Calculated properties

r²SCAN run on bridgmanite (MgO3Si), titanium atom occupying a magnesium lattice site, 1 in 8 finished: substitution energy E_sub = 2.23 eV
r²SCAN run on PtS6Sn3Te2 [Cm], indium atom occupying a tin lattice site (next to 4 S and 2 Te), 1 in 12 finished: substitution energy E_sub = -0.11 eV
r2SCAN+rVV10 run on PbVO3Cl [Pnma], (001) surface, 3.6 Å film finished: ionization potential = 7.51 eV
HSE run on C3Hf3N2Nb2, slab model of the (110) surface, about 9 Å thick (on the ordered crystal's own axes), with Si for the outermost C finished: theoretical band-gap energy = 0.00 eV
r²SCAN run on BaLaNiO6Ru [I-4] finished: maximum local spin moment = 1.780 μ_B
PET-OMat-S+D3(BJ) (machine-learned potential) run on BiSb3Se4Te2 [Cm], S substituting for Se (site 2 of 4), 1 in 12 finished: substitution energy E_sub = -0.02 eV
PBEsol+DMFT run on HfNbMn2 [Fm-3m], (110) surface, 6.5 Å film finished: largest local d moment surviving at long times in the paramagnet = 1.513 μ_B, instantaneous d-shell moment (maximum over sites) = 2.450 μ_B, quasi-particle mass in units of the bare band mass = 2.240
r²SCAN run on CrRu5Al4 [P4/mmm], (110) surface, 6.3 Å film (remark: doubtful) finished: net magnetic moment μ = 0.11 μB/atom
r²SCAN run on La2Rh4Sb3Zr [P-4m2], neutral antimony vacancy (4-fold site), 30-atom cell, from the pure elements finished: formation energy E_f = 4.17 eV
PBEsol+U run on CrN2(11-20) surface [P-6m2], 9.4 Å film (remark: doubtful) finished: maximum local spin moment = 3.105 μ_B
GGA-PBEsol run on AuBr4Fr5(100) surface [I4/mmm], 5.2 Å film finished: E_surf = 0.15 J/m2
r²SCAN run on BaSrTa2Ir2 [P4mm] finished: calculated density = 9.904 g/cm³, nearest-neighbor distance averaged over all atoms = 2.890 Å, average distance d_avg from Sr to the 14 nearest atoms = 3.715 Å, average distance d_avg from Ba to the 14 nearest atoms = 3.784 Å
r²SCAN run on B2BaIrRh [I-4m2] finished: lattice parameter a = 3.924 Å, length of lattice vector c = 11.45 Å, calculated density = 8.552 g/cm³, nearest-neighbor distance averaged over all atoms = 2.379 Å, separation of the closest pair of atoms = 2.107 Å
HISS+SOC run on CuNiZr4(101) surface [P4/mcc], 6.0 Å film (remark: doubtful: it includes the strain energy of another functional's geometry) finished: E_surf = 1.81 J/m2
DFT-LDA run on Ge3Si2Sn [P6_3mc], neutral silicon antisite on the germanium site (next to 3 Si and 1 Sn), 36-atom cell, from the pure elements (remark: doubtful: it includes the strain energy of another functional's geometry) finished: formation energy E_f = 0.10 eV
HSE run on AuSn, slab model of the (110) surface, about 15 Å thick finished: work function Φ = 4.29 eV
rev-vdW-DF2 run on NbO6ScSr2(010) surface [P2_1/c], 5.7 Å film (remark: doubtful: it includes the strain energy of another functional's geometry) finished: E_surf = 1.31 J/m2
PBEsol+DMFT run on CrN2W [Cm], niobium atom occupying a tungsten lattice site, 1 in 8 finished: largest local d moment surviving at long times in the paramagnet = 2.444 μ_B, instantaneous d-shell moment (maximum over sites) = 2.846 μ_B
GGA-PBEsol run on Mn5Si3-type Si3Ti5 finished: density of states within about 0.4 eV of the Fermi energy = 0.704 states/eV per atom
GGA-PBEsol run on Ir2NiGe4 [C2/m] finished: theoretical band-gap energy = 0.00 eV
r²SCAN run on BaBi4In [F-43m], antimony atom occupying a bismuth lattice site, 6.25% Sb (remark: doubtful: the cells may differ in a second way, such as a distortion that only some of them made, so their differences needn't come from the stated change) finished: lattice parameter a = 9.483 Å, average bond length at the dopant site (6 nearest neighbors) = 3.204 Å, change in cell volume per atom = 0.364 %
SevenNet-0+D3(BJ) (machine-learned potential) run on K2S3SeSrZn2 [Cm] finished: transverse elastic wave velocity in the polycrystal = 1.949 km s⁻¹, Debye characteristic temperature from elastic data = 220.8 K
SevenNet-l3i5 (machine-learned potential) run on CuFeSb [R3m] (remark: without LO-TO splitting) finished: ω_max(Γ) = 202 cm-1
r²SCAN run on InMg2Ni3 [P6_3/mmc], neutral nickel vacancy, 36-atom cell, from the pure elements finished: formation energy E_f = 1.07 eV